Relaxed structures from a DFT study of the etch step (*Ge)2GeCl2 + H2O(g) → (*Ge)GeCl2(OH) + *GeH (H2O breaking the Ge-Ge back bond; once the site has reacted with 1 Cl2) on Ge(100)-(2×1), with one Cl on each dimer atom

They can include metastable forms, forms that only their symmetry keeps from distorting, and reference structures, such as a clean host or a free molecule. Many lattices were held, and may come from another functional. Learned potentials proposed many of the starting structures, and made any amorphous part.

A slab (10 Cl, 56 Ge and 16 H atoms), relaxed in r2SCAN+rVV10 with the first 32 atoms held:
82
Lattice="11.3135 0 0 0 11.3135 0 0 0 25" pbc="T T F"
H 3.676 0.848 6.005
H 9.331 0.846 6
H 4.809 1.98 6.005
H 10.467 1.982 6
H 0.846 3.674 6
H 6.505 3.676 6.005
H 1.982 4.811 6
H 7.637 4.809 6.005
H 3.674 6.503 6
H 9.333 6.505 6.005
H 4.811 7.639 6
H 10.465 7.637 6.005
H 0.848 9.333 6.005
H 6.503 9.331 6
H 1.98 10.465 6.005
H 7.639 10.467 6
Ge 2.828 0 6.937
Ge 8.485 0 6.937
Ge 0 2.828 6.937
Ge 5.657 2.828 6.937
Ge 2.828 5.657 6.937
Ge 8.485 5.657 6.937
Ge 0 8.485 6.937
Ge 5.657 8.485 6.937
Ge 1.414 1.414 8.351
Ge 7.071 1.414 8.351
Ge 4.243 4.243 8.351
Ge 9.899 4.243 8.351
Ge 1.414 7.071 8.351
Ge 7.071 7.071 8.351
Ge 4.243 9.899 8.351
Ge 9.899 9.899 8.351
Ge 5.66 0.008 9.747
Ge 8.485 8.472 9.747
Ge 11.299 0.019 9.76
Ge 2.804 2.848 9.784
Ge 8.515 2.81 9.763
Ge 0.026 5.636 9.783
Ge 5.633 5.669 9.762
Ge 2.85 8.46 9.761
Ge 4.239 1.42 11.141
Ge 7.073 4.24 11.102
Ge 9.909 7.063 11.141
Ge 1.42 9.899 11.097
Ge 7.07 9.895 11.148
Ge 9.921 1.431 11.251
Ge 1.412 4.24 11.304
Ge 4.223 7.044 11.251
Ge 2.785 0.019 12.504
Ge 5.727 2.794 12.512
Ge 8.426 5.682 12.51
Ge 0.057 8.462 12.5
Ge 5.613 8.561 12.596
Ge 8.534 11.223 12.594
Ge 11.26 2.866 12.787
Ge 2.885 5.607 12.786
Ge 7.012 1.244 13.923
Ge 7.137 7.224 13.922
Ge 4.114 9.909 13.997
Ge 10.033 9.875 13.992
Ge 1.485 1.407 14.086
Ge 4.452 4.133 14.113
Ge 9.695 4.341 14.113
Ge 1.348 7.068 14.084
Ge 5.132 0.384 15.268
Ge 3.434 2.259 15.339
Ge 10.717 6.211 15.336
Ge 9.02 8.083 15.263
Ge 2.262 8.98 15.31
Ge 0.567 10.808 15.31
Ge 8.23 2.74 15.371
Ge 5.917 5.731 15.371
Cl 9.768 1.898 16.595
Cl 4.382 6.595 16.582
Cl 6.574 2.809 16.847
Cl 7.57 5.66 16.85
Cl 8.567 8.881 17.213
Cl 5.586 10.904 17.219
Cl 2.906 2.756 17.368
Cl 11.236 5.716 17.368
Cl 2.52 8.739 17.443
Cl 0.305 11.044 17.443

A slab (10 Cl, 56 Ge and 16 H atoms), relaxed in r2SCAN+rVV10 with the first 32 atoms held:
82
Lattice="11.3135 0 0 0 11.3135 0 0 0 27.5" pbc="T T F"
H 3.676 0.848 6.005
H 9.331 0.846 6
H 4.809 1.98 6.005
H 10.467 1.982 6
H 0.846 3.674 6
H 6.505 3.676 6.005
H 1.982 4.811 6
H 7.637 4.809 6.005
H 3.674 6.503 6
H 9.333 6.505 6.005
H 4.811 7.639 6
H 10.465 7.637 6.005
H 0.848 9.333 6.005
H 6.503 9.331 6
H 1.98 10.465 6.005
H 7.639 10.467 6
Ge 2.828 0 6.937
Ge 8.485 0 6.937
Ge 0 2.828 6.937
Ge 5.657 2.828 6.937
Ge 2.828 5.657 6.937
Ge 8.485 5.657 6.937
Ge 0 8.485 6.937
Ge 5.657 8.485 6.937
Ge 1.414 1.414 8.351
Ge 7.071 1.414 8.351
Ge 4.243 4.243 8.351
Ge 9.899 4.243 8.351
Ge 1.414 7.071 8.351
Ge 7.071 7.071 8.351
Ge 4.243 9.899 8.351
Ge 9.899 9.899 8.351
Ge 5.658 0.01 9.745
Ge 8.483 8.476 9.746
Ge 11.295 0.022 9.758
Ge 8.509 2.815 9.763
Ge 2.803 2.851 9.783
Ge 0.027 5.634 9.782
Ge 5.63 5.672 9.762
Ge 2.844 8.465 9.762
Ge 4.236 1.423 11.139
Ge 7.069 4.243 11.104
Ge 9.905 7.061 11.135
Ge 1.411 9.9 11.097
Ge 7.069 9.899 11.147
Ge 9.917 1.435 11.247
Ge 4.222 7.05 11.249
Ge 1.413 4.241 11.304
Ge 2.775 0.024 12.497
Ge 5.722 2.797 12.514
Ge 8.417 5.691 12.509
Ge 0.047 8.46 12.498
Ge 5.609 8.568 12.594
Ge 8.527 11.231 12.593
Ge 11.253 2.87 12.783
Ge 2.883 5.614 12.783
Ge 7.006 1.249 13.929
Ge 7.135 7.236 13.921
Ge 4.103 9.914 13.987
Ge 10.026 9.879 13.988
Ge 1.48 1.414 14.082
Ge 4.449 4.143 14.108
Ge 9.686 4.345 14.108
Ge 1.34 7.07 14.082
Ge 5.117 0.39 15.261
Ge 3.428 2.272 15.332
Ge 10.707 6.213 15.337
Ge 9.014 8.091 15.267
Ge 2.254 8.985 15.304
Ge 0.56 10.811 15.302
Ge 8.221 2.752 15.377
Ge 5.917 5.741 15.368
Cl 9.764 1.912 16.606
Cl 4.386 6.607 16.583
Cl 7.574 5.661 16.843
Cl 6.558 2.818 16.85
Cl 8.55 8.889 17.213
Cl 5.567 10.907 17.213
Cl 2.903 2.764 17.363
Cl 11.236 5.724 17.368
Cl 2.519 8.75 17.437
Cl 0.292 11.04 17.435

A slab (10 Cl, 56 Ge, 18 H and 1 O atoms), relaxed in r2SCAN+rVV10 with the first 32 atoms held:
85
Lattice="11.3135 0 0 0 11.3135 0 0 0 27.5" pbc="T T F"
H 3.676 0.848 6.005
H 9.331 0.846 6
H 4.809 1.98 6.005
H 10.467 1.982 6
H 0.846 3.674 6
H 6.505 3.676 6.005
H 1.982 4.811 6
H 7.637 4.809 6.005
H 3.674 6.503 6
H 9.333 6.505 6.005
H 4.811 7.639 6
H 10.465 7.637 6.005
H 0.848 9.333 6.005
H 6.503 9.331 6
H 1.98 10.465 6.005
H 7.639 10.467 6
Ge 2.828 0 6.937
Ge 8.485 0 6.937
Ge 0 2.828 6.937
Ge 5.657 2.828 6.937
Ge 2.828 5.657 6.937
Ge 8.485 5.657 6.937
Ge 0 8.485 6.937
Ge 5.657 8.485 6.937
Ge 1.414 1.414 8.351
Ge 7.071 1.414 8.351
Ge 4.243 4.243 8.351
Ge 9.899 4.243 8.351
Ge 1.414 7.071 8.351
Ge 7.071 7.071 8.351
Ge 4.243 9.899 8.351
Ge 9.899 9.899 8.351
Ge 11.304 0.018 9.76
Ge 2.809 2.837 9.758
Ge 8.512 2.816 9.758
Ge 11.298 5.645 9.778
Ge 5.635 5.696 9.763
Ge 2.866 8.469 9.759
Ge 8.464 8.481 9.759
Ge 5.671 11.292 9.777
Ge 4.256 1.432 11.126
Ge 7.058 4.239 11.087
Ge 1.449 9.914 11.096
Ge 9.902 1.412 11.235
Ge 1.402 4.239 11.21
Ge 9.847 7.067 11.17
Ge 7.066 9.842 11.24
Ge 4.228 7.069 11.27
Ge 2.852 0.013 12.517
Ge 5.622 2.915 12.497
Ge 0.027 8.496 12.454
Ge 8.403 5.611 12.584
Ge 8.496 11.263 12.636
Ge 0.02 2.818 12.684
Ge 2.881 5.545 12.66
Ge 5.641 8.486 12.787
Ge 6.974 1.4 13.873
Ge 1.404 7.075 13.908
Ge 9.889 4.317 14.017
Ge 10.064 9.925 13.992
Ge 1.553 1.445 14.054
Ge 4.621 4.534 14.082
Ge 4.221 10.008 14.123
Ge 7.171 7.071 14.196
Ge 3.478 2.594 15.095
Ge 8.379 2.82 15.217
Ge 2.288 8.955 15.18
Ge 5.109 0.681 15.294
Ge 10.868 6.189 15.257
Ge 9.196 8.065 15.278
Ge 0.65 10.84 15.299
Cl 9.553 1.632 16.582
Cl 6.887 3.724 16.566
Ge 6.251 6.639 16.562
Cl 5.663 8.716 16.826
H 4.116 5.065 17.05
O 4.47 5.988 17.101
H 3.737 6.662 17.125
Cl 3.013 3.206 17.19
Cl 11.287 5.544 17.28
Cl 2.408 8.216 17.271
Cl 9.123 8.822 17.305
Cl 5.632 0.506 17.386
Cl 0.64 11.144 17.447
Cl 7.228 6.27 18.439

A slab (10 Cl, 56 Ge, 18 H and 1 O atoms), relaxed in r2SCAN+rVV10 with the first 32 atoms held:
85
Lattice="11.3135 0 0 0 11.3135 0 0 0 27.5" pbc="T T F"
H 3.676 0.848 6.005
H 9.331 0.846 6
H 4.809 1.98 6.005
H 10.467 1.982 6
H 0.846 3.674 6
H 6.505 3.676 6.005
H 1.982 4.811 6
H 7.637 4.809 6.005
H 3.674 6.503 6
H 9.333 6.505 6.005
H 4.811 7.639 6
H 10.465 7.637 6.005
H 0.848 9.333 6.005
H 6.503 9.331 6
H 1.98 10.465 6.005
H 7.639 10.467 6
Ge 2.828 0 6.937
Ge 8.485 0 6.937
Ge 0 2.828 6.937
Ge 5.657 2.828 6.937
Ge 2.828 5.657 6.937
Ge 8.485 5.657 6.937
Ge 0 8.485 6.937
Ge 5.657 8.485 6.937
Ge 1.414 1.414 8.351
Ge 7.071 1.414 8.351
Ge 4.243 4.243 8.351
Ge 9.899 4.243 8.351
Ge 1.414 7.071 8.351
Ge 7.071 7.071 8.351
Ge 4.243 9.899 8.351
Ge 9.899 9.899 8.351
Ge 8.475 8.48 9.739
Ge 5.649 0.029 9.759
Ge 11.296 0.023 9.758
Ge 2.812 2.842 9.792
Ge 8.501 2.813 9.763
Ge 0.043 5.625 9.769
Ge 5.629 5.669 9.765
Ge 2.846 8.461 9.759
Ge 7.053 4.226 11.113
Ge 9.923 7.065 11.089
Ge 1.417 9.9 11.091
Ge 7.052 9.896 11.143
Ge 9.914 1.438 11.242
Ge 4.255 1.454 11.192
Ge 1.422 4.234 11.305
Ge 4.214 7.04 11.252
Ge 8.476 5.659 12.441
Ge 2.791 0.006 12.505
Ge 0.038 8.457 12.47
Ge 5.702 2.867 12.622
Ge 5.61 8.545 12.596
Ge 8.513 11.237 12.576
Ge 11.259 2.864 12.783
Ge 2.87 5.612 12.8
Ge 7.207 7.196 13.814
Ge 7.021 1.248 13.948
Ge 10.022 9.887 13.949
Ge 4.105 9.883 14.012
Ge 1.486 1.401 14.073
Ge 9.694 4.344 14.1
Ge 1.3 7.047 14.057
Ge 4.393 4.231 14.27
Ge 9.004 8.104 15.212
Ge 5.13 0.365 15.271
Ge 3.433 2.226 15.345
Ge 10.672 6.228 15.34
Ge 2.2 8.956 15.266
Ge 0.541 10.808 15.287
Ge 8.242 2.754 15.391
Ge 5.987 5.868 15.382
O 2.622 5.385 16.21
Cl 4.965 7.428 16.461
Cl 9.804 2.015 16.667
Cl 6.548 2.803 16.837
H 2.293 4.71 16.823
H 2.699 6.189 16.75
Cl 7.609 5.616 16.859
Cl 8.445 8.91 17.131
Cl 5.466 10.945 17.272
Cl 2.846 2.462 17.431
Cl 11.006 5.756 17.428
Cl 2.27 8.479 17.4
Cl 0.234 10.986 17.42

A slab (10 Cl, 56 Ge, 18 H and 1 O atoms), relaxed in r2SCAN+rVV10 with the first 32 atoms held:
85
Lattice="11.3135 0 0 0 11.3135 0 0 0 27.5" pbc="T T F"
H 3.676 0.848 6.005
H 9.331 0.846 6
H 4.809 1.98 6.005
H 10.467 1.982 6
H 0.846 3.674 6
H 6.505 3.676 6.005
H 1.982 4.811 6
H 7.637 4.809 6.005
H 3.674 6.503 6
H 9.333 6.505 6.005
H 4.811 7.639 6
H 10.465 7.637 6.005
H 0.848 9.333 6.005
H 6.503 9.331 6
H 1.98 10.465 6.005
H 7.639 10.467 6
Ge 2.828 0 6.937
Ge 8.485 0 6.937
Ge 0 2.828 6.937
Ge 5.657 2.828 6.937
Ge 2.828 5.657 6.937
Ge 8.485 5.657 6.937
Ge 0 8.485 6.937
Ge 5.657 8.485 6.937
Ge 1.414 1.414 8.351
Ge 7.071 1.414 8.351
Ge 4.243 4.243 8.351
Ge 9.899 4.243 8.351
Ge 1.414 7.071 8.351
Ge 7.071 7.071 8.351
Ge 4.243 9.899 8.351
Ge 9.899 9.899 8.351
Ge 5.661 0.007 9.747
Ge 8.49 8.47 9.746
Ge 11.296 0.022 9.762
Ge 8.508 2.817 9.763
Ge 2.8 2.853 9.778
Ge 0.021 5.632 9.787
Ge 5.631 5.675 9.765
Ge 2.849 8.462 9.757
Ge 4.236 1.429 11.126
Ge 7.067 4.243 11.109
Ge 1.423 9.899 11.092
Ge 7.081 9.894 11.144
Ge 9.912 1.436 11.249
Ge 9.892 7.049 11.152
Ge 1.416 4.241 11.301
Ge 4.225 7.057 11.253
Ge 2.795 0.027 12.488
Ge 5.702 2.809 12.51
Ge 8.392 5.685 12.546
Ge 0.062 8.449 12.485
Ge 5.63 8.569 12.598
Ge 8.526 11.231 12.598
Ge 11.259 2.865 12.779
Ge 2.901 5.594 12.779
Ge 6.996 1.263 13.911
Ge 7.085 7.215 13.98
Ge 4.156 9.945 13.982
Ge 10.049 9.873 13.967
Ge 1.489 1.408 14.065
Ge 4.487 4.181 14.131
Ge 9.711 4.349 14.115
Ge 1.359 7.054 14.071
Ge 9.024 8.091 15.24
Ge 2.298 8.991 15.23
Ge 5.107 0.453 15.275
Ge 3.411 2.306 15.306
Ge 8.246 2.745 15.337
Ge 10.726 6.223 15.347
Ge 0.586 10.798 15.29
Ge 5.797 5.838 15.544
O 5.677 8.384 16.217
Cl 9.71 1.749 16.555
H 6.435 8.713 16.732
Cl 6.603 2.961 16.795
Cl 4.056 5.911 16.845
H 4.903 8.51 16.794
Cl 7.453 5.844 17.015
Cl 8.637 9.001 17.19
Cl 5.54 11.233 17.332
Cl 2.832 2.64 17.357
Cl 11.244 5.748 17.385
Cl 2.773 8.79 17.351
Cl 0.358 10.962 17.437

A slab (10 Cl, 56 Ge, 18 H and 1 O atoms), relaxed in r2SCAN+rVV10 with the first 32 atoms held:
85
Lattice="11.3135 0 0 0 11.3135 0 0 0 27.5" pbc="T T F"
H 3.676 0.848 6.005
H 9.331 0.846 6
H 4.809 1.98 6.005
H 10.467 1.982 6
H 0.846 3.674 6
H 6.505 3.676 6.005
H 1.982 4.811 6
H 7.637 4.809 6.005
H 3.674 6.503 6
H 9.333 6.505 6.005
H 4.811 7.639 6
H 10.465 7.637 6.005
H 0.848 9.333 6.005
H 6.503 9.331 6
H 1.98 10.465 6.005
H 7.639 10.467 6
Ge 2.828 0 6.937
Ge 8.485 0 6.937
Ge 0 2.828 6.937
Ge 5.657 2.828 6.937
Ge 2.828 5.657 6.937
Ge 8.485 5.657 6.937
Ge 0 8.485 6.937
Ge 5.657 8.485 6.937
Ge 1.414 1.414 8.351
Ge 7.071 1.414 8.351
Ge 4.243 4.243 8.351
Ge 9.899 4.243 8.351
Ge 1.414 7.071 8.351
Ge 7.071 7.071 8.351
Ge 4.243 9.899 8.351
Ge 9.899 9.899 8.351
Ge 8.471 8.48 9.737
Ge 5.658 0.022 9.773
Ge 11.296 0.022 9.757
Ge 2.808 2.843 9.783
Ge 8.502 2.81 9.762
Ge 0.032 5.63 9.771
Ge 5.631 5.674 9.762
Ge 2.854 8.46 9.758
Ge 7.064 4.24 11.104
Ge 9.903 7.064 11.1
Ge 1.428 9.907 11.084
Ge 9.906 1.423 11.244
Ge 4.248 1.462 11.186
Ge 7.058 9.875 11.166
Ge 1.411 4.226 11.287
Ge 4.239 7.062 11.255
Ge 2.807 0.002 12.506
Ge 8.463 5.657 12.474
Ge 0.016 8.486 12.451
Ge 5.695 2.898 12.601
Ge 8.512 11.226 12.597
Ge 2.867 5.616 12.745
Ge 5.659 8.511 12.655
Ge 11.266 2.843 12.768
Ge 6.99 1.267 13.918
Ge 7.178 7.095 13.947
Ge 1.3 7.06 13.978
Ge 4.134 9.889 14.022
Ge 10.021 9.872 13.994
Ge 1.476 1.378 14.064
Ge 9.732 4.332 14.08
Ge 4.41 4.305 14.235
Ge 2.23 8.913 15.233
Ge 5.102 0.425 15.272
Ge 3.405 2.299 15.277
Ge 8.267 2.739 15.326
Ge 10.727 6.198 15.316
Ge 9.026 8.067 15.258
Ge 0.586 10.779 15.307
Ge 5.864 5.962 15.688
Cl 5.278 7.99 16.34
Cl 9.721 1.779 16.587
Cl 6.571 2.949 16.744
Cl 7.541 5.779 17.11
Cl 8.663 8.962 17.191
Cl 11.262 5.537 17.305
Cl 2.282 8.236 17.318
Cl 5.479 11.141 17.314
Cl 2.868 2.699 17.37
H 3.969 4.596 17.43
O 4.447 5.448 17.385
H 3.791 6.16 17.482
Cl 0.482 11.045 17.455

A slab (10 Cl, 56 Ge, 18 H and 1 O atoms), relaxed in r2SCAN+rVV10 with the first 32 atoms held:
85
Lattice="11.3135 0 0 0 11.3135 0 0 0 27.5" pbc="T T F"
H 3.676 0.848 6.005
H 9.331 0.846 6
H 4.809 1.98 6.005
H 10.467 1.982 6
H 0.846 3.674 6
H 6.505 3.676 6.005
H 1.982 4.811 6
H 7.637 4.809 6.005
H 3.674 6.503 6
H 9.333 6.505 6.005
H 4.811 7.639 6
H 10.465 7.637 6.005
H 0.848 9.333 6.005
H 6.503 9.331 6
H 1.98 10.465 6.005
H 7.639 10.467 6
Ge 2.828 0 6.937
Ge 8.485 0 6.937
Ge 0 2.828 6.937
Ge 5.657 2.828 6.937
Ge 2.828 5.657 6.937
Ge 8.485 5.657 6.937
Ge 0 8.485 6.937
Ge 5.657 8.485 6.937
Ge 1.414 1.414 8.351
Ge 7.071 1.414 8.351
Ge 4.243 4.243 8.351
Ge 9.899 4.243 8.351
Ge 1.414 7.071 8.351
Ge 7.071 7.071 8.351
Ge 4.243 9.899 8.351
Ge 9.899 9.899 8.351
Ge 2.837 2.827 9.747
Ge 5.667 0.004 9.794
Ge 11.299 0.011 9.759
Ge 8.503 2.798 9.767
Ge 0.004 5.646 9.757
Ge 5.634 5.686 9.757
Ge 2.851 8.466 9.767
Ge 8.458 8.506 9.757
Ge 7.056 4.241 11.09
Ge 9.876 7.077 11.112
Ge 1.421 9.903 11.109
Ge 9.896 1.388 11.248
Ge 4.252 1.454 11.18
Ge 1.429 4.222 11.171
Ge 4.264 7.085 11.258
Ge 7.067 9.887 11.254
Ge 8.476 5.609 12.479
Ge 11.274 8.516 12.476
Ge 2.854 11.284 12.515
Ge 0.082 2.779 12.625
Ge 5.632 2.958 12.579
Ge 2.791 5.649 12.628
Ge 8.466 11.301 12.723
Ge 5.703 8.46 12.755
Ge 9.979 4.299 13.876
Ge 1.348 7.126 13.931
Ge 1.493 1.327 14.035
Ge 6.958 1.486 14.011
Ge 4.204 4.317 14.126
Ge 7.207 6.951 14.083
Ge 9.959 9.85 14.088
Ge 4.21 9.935 14.089
Ge 8.538 2.903 15.211
Ge 10.858 6.129 15.235
Ge 2.277 8.942 15.245
Ge 5.111 0.559 15.331
Ge 3.307 2.338 15.33
Ge 9.087 7.913 15.323
Ge 0.575 10.751 15.322
Ge 5.521 5.905 15.594
Cl 5.303 8.029 16.275
Cl 9.666 1.565 16.46
Cl 7.783 4.302 16.705
Cl 0.057 5.376 17.19
Cl 2.609 2.621 17.343
Cl 2.299 8.192 17.283
Cl 5.71 0.12 17.354
Cl 8.689 8.359 17.392
Cl 4.914 5.139 17.535
Cl 0.436 10.956 17.471
H 2.42 5.402 18.701
O 2.333 5.086 19.606
H 1.865 5.792 20.061

A slab (10 Cl, 56 Ge, 18 H and 1 O atoms), relaxed in r2SCAN+rVV10 with the first 32 atoms held:
85
Lattice="11.3135 0 0 0 11.3135 0 0 0 27.5" pbc="T T F"
H 3.676 0.848 6.005
H 9.331 0.846 6
H 4.809 1.98 6.005
H 10.467 1.982 6
H 0.846 3.674 6
H 6.505 3.676 6.005
H 1.982 4.811 6
H 7.637 4.809 6.005
H 3.674 6.503 6
H 9.333 6.505 6.005
H 4.811 7.639 6
H 10.465 7.637 6.005
H 0.848 9.333 6.005
H 6.503 9.331 6
H 1.98 10.465 6.005
H 7.639 10.467 6
Ge 2.828 0 6.937
Ge 8.485 0 6.937
Ge 0 2.828 6.937
Ge 5.657 2.828 6.937
Ge 2.828 5.657 6.937
Ge 8.485 5.657 6.937
Ge 0 8.485 6.937
Ge 5.657 8.485 6.937
Ge 1.414 1.414 8.351
Ge 7.071 1.414 8.351
Ge 4.243 4.243 8.351
Ge 9.899 4.243 8.351
Ge 1.414 7.071 8.351
Ge 7.071 7.071 8.351
Ge 4.243 9.899 8.351
Ge 9.899 9.899 8.351
Ge 8.474 8.501 9.741
Ge 5.657 0.021 9.788
Ge 11.3 0.011 9.763
Ge 2.828 2.847 9.769
Ge 8.501 2.799 9.761
Ge 0.044 5.625 9.753
Ge 5.614 5.681 9.759
Ge 2.834 8.461 9.77
Ge 7.066 4.256 11.079
Ge 9.955 7.095 11.059
Ge 1.416 9.899 11.125
Ge 9.909 1.409 11.244
Ge 4.252 1.486 11.197
Ge 7.055 9.879 11.198
Ge 1.437 4.226 11.252
Ge 4.19 7.032 11.266
Ge 8.515 5.683 12.363
Ge 2.816 0.014 12.509
Ge 0.017 8.465 12.522
Ge 5.704 2.938 12.61
Ge 5.635 8.468 12.629
Ge 8.487 11.263 12.639
Ge 0.033 2.812 12.7
Ge 2.789 5.617 12.797
Ge 7.116 6.983 13.843
Ge 9.858 4.355 13.894
Ge 7.015 1.383 13.961
Ge 9.907 9.801 14.024
Ge 4.185 9.912 13.976
Ge 1.413 1.285 14.097
Ge 1.302 7.085 14.145
Ge 4.224 4.149 14.235
H 6.407 5.807 14.511
Ge 5.168 0.434 15.249
Ge 8.448 2.888 15.197
Ge 8.849 7.949 15.224
Ge 10.617 6.196 15.31
Ge 2.325 9.005 15.267
Ge 0.479 10.676 15.321
Ge 3.326 2.138 15.353
O 4.879 7.273 15.734
Ge 4.467 5.614 16.249
Cl 9.809 1.804 16.47
H 4.787 7.868 16.5
Cl 7.251 3.992 16.617
Cl 2.328 5.535 16.669
Cl 8.191 8.427 17.22
Cl 5.84 11.271 17.243
Cl 10.609 5.587 17.385
Cl 2.909 8.887 17.37
Cl 2.926 2.301 17.468
Cl 0.121 10.732 17.457
Cl 5.182 5.513 18.272

A slab (10 Cl, 56 Ge, 18 H and 1 O atoms), relaxed in r2SCAN+rVV10 with the first 32 atoms held:
85
Lattice="11.3135 0 0 0 11.3135 0 0 0 27.5" pbc="T T F"
H 3.676 0.848 6.005
H 9.331 0.846 6
H 4.809 1.98 6.005
H 10.467 1.982 6
H 0.846 3.674 6
H 6.505 3.676 6.005
H 1.982 4.81 6
H 7.637 4.809 6.005
H 3.674 6.503 6
H 9.333 6.505 6.005
H 4.81 7.639 6
H 10.465 7.637 6.005
H 0.848 9.333 6.005
H 6.503 9.331 6
H 1.98 10.465 6.005
H 7.639 10.467 6
Ge 2.828 0 6.937
Ge 8.485 0 6.937
Ge 0 2.828 6.937
Ge 5.657 2.828 6.937
Ge 2.828 5.657 6.937
Ge 8.485 5.657 6.937
Ge 0 8.485 6.937
Ge 5.657 8.485 6.937
Ge 1.414 1.414 8.351
Ge 7.071 1.414 8.351
Ge 4.243 4.243 8.351
Ge 9.899 4.243 8.351
Ge 1.414 7.071 8.351
Ge 7.071 7.071 8.351
Ge 4.243 9.899 8.351
Ge 9.899 9.899 8.351
Ge 2.814 2.84 9.742
Ge 11.306 0.01 9.765
Ge 8.518 2.808 9.763
Ge 5.635 5.699 9.761
Ge 11.293 5.656 9.788
Ge 2.855 8.477 9.771
Ge 8.467 8.486 9.77
Ge 5.686 11.271 9.755
Ge 4.215 1.358 11.066
Ge 7.06 4.243 11.081
Ge 1.414 9.893 11.128
Ge 9.91 1.404 11.248
Ge 1.436 4.259 11.2
Ge 9.827 7.059 11.199
Ge 4.283 7.124 11.269
Ge 7.087 9.878 11.253
Ge 5.63 2.797 12.368
Ge 11.299 8.495 12.514
Ge 2.841 11.297 12.528
Ge 0.051 2.829 12.646
Ge 8.376 5.605 12.613
Ge 2.845 5.681 12.634
Ge 8.504 11.28 12.701
Ge 5.696 8.528 12.801
Ge 4.329 4.2 13.848
Ge 6.96 1.452 13.899
Ge 1.509 1.409 14.034
Ge 9.929 4.299 13.971
Ge 1.402 7.131 13.986
Ge 10.027 9.9 14.099
Ge 4.224 10.017 14.148
Ge 7.164 7.087 14.236
H 5.503 4.911 14.517
Ge 3.364 2.466 15.228
Ge 8.422 2.864 15.206
Ge 5.118 0.698 15.319
Ge 10.878 6.149 15.258
Ge 2.307 8.995 15.277
Ge 0.629 10.837 15.332
Ge 9.172 7.989 15.353
O 4.047 6.44 15.744
Ge 5.705 6.858 16.255
Cl 9.5 1.509 16.489
H 3.452 6.544 16.508
Cl 7.306 4.062 16.618
Cl 5.788 9 16.658
Cl 2.878 3.127 17.222
Cl 0.047 5.49 17.255
Cl 5.717 0.711 17.397
Cl 2.437 8.419 17.382
Cl 9.014 8.399 17.467
Cl 0.57 11.187 17.469
Cl 5.813 6.155 18.282
